We ran optB88-vdW on AlGaPN in I-4m2 (remark: doubtful: the cell and its end members may not have kept one structure) and found that its Ga2PN–Al2PN mixing energy (P4/mmm endmembers as reference) is 11.41 meV per atom.